[DFT-r2SCAN] MgCu2-type Fe2Zr (1 1 1), top layer a half layer of Zr, then 3 Fe: work function = 3.19 eV
[r2SCAN+rVV10] La5AuSe4 (space group Immm), (011) surface, ending in half a plane of Au over La: tensile surface stress averaged over directions = 0.7 N/m
[DFT-r2SCAN] BeSnAsP (space group Cc), (010) surface, ending in P over Be, from the bulk band edges: ionization energy = 5.22 eV
[DFT-r2SCAN] potassium hexafluoroarsenate(V) (space group No. 166), (11-20) facet, top layer 2 F, then KAsF2: outer atoms move out from slab middle (F) = 0.05 Å
[r2SCAN+U] La5MnOs3O16 (space group P-1), (112) surface, ending in half a plane of O over O: filled surface states above valence top = 0.12 eV, tensile surface stress averaged over directions = 0.9 N/m
[r2SCAN+rVV10 with HSE06 band edges] olivine-type Ca2SiSe4, native Ca interstitial (remark: further charges may be stable): zero phonon line (hole capture at charge 0) = 2.38 eV, relaxation energy (hole capture at charge 0) = 0.79 eV, mean phonon energy (hole capture at charge 0) = 20 meV, lower bound on the Huang Rhys factor (hole capture at charge 0) = 40.3, classical barrier to nonradiative capture (hole capture at charge 0) = 0.81 eV, emission peak if radiative (hole capture at charge 0) = 1.60 eV
[DFT-HSE06] pyrochlore Y2Hf2O7 (space group Fd-3m), (211) surface, ending in half a plane of YHfO over O, from the bulk band edges: ionization energy = 5.85 eV
[r2SCAN+rVV10] orthorhombic palladium diselenide (space group No. 61), neutral Se monovacancy, Se-rich growth conditions: formation energy = 2.13 eV
[DFT-HSE06] InFe4BaO7 (0 0 1) (space group No. 4), top layer Fe, then O, from the bulk band edges: ionization energy = 5.13 eV
[DFT-HSE06] Al2Si2O7 (space group No. 15), Mg at the Al position (remark: further charges may be stable): transition level above valence band (0/-1) = 1.25 eV, transition level below conduction band (0/-1) = 5.94 eV
[DFT-r2SCAN] FeCaPN (1 0 0) (space group No. 129), top layer FeCaPN, then FeCaPN: moment within spheres of topmost atoms (Fe) = 2.13 μB
[r2SCAN+rVV10] NiTa2S4 (space group No. 164): exfoliation energy = 25.1 meV/Å², exfoliation energy = 35 meV/atom, layer states at Fermi level = 0.18 per eV per atom, layer work function = 5.75 eV, layer thickness between outermost nuclei = 9.02 Å
[DFT-r2SCAN] Sn2CaO5 (0 1 0) (space group No. 2), top layer O, then O and Ca, from the bulk band edges: ionization energy = 6.70 eV
[DFT-HSE06] Ba2Sc2B4O11 (1 0 1) (space group No. 15), top layer a half layer of ScO2, then BO, from the bulk band edges: electron affinity = 1.62 eV
[DFT-r2SCAN] platinum diarsenide (1 1 1) (space group No. 205), top layer 3 As, then As: work function = 4.91 eV
[r2SCAN with HSE06 band edges] LaSb3O9 (space group No. 63), Ni at the Sb position, site (0, 0.38, 0.59), multiplicity 8, Wyckoff letter f (remark: further charges may be stable): unpaired electrons (charge +1) = 2, unpaired electrons (charge 0) = 1, unpaired electrons (charge -1) = 0.00, unpaired electrons (charge -2) = 1, unpaired electrons (charge -3) = 2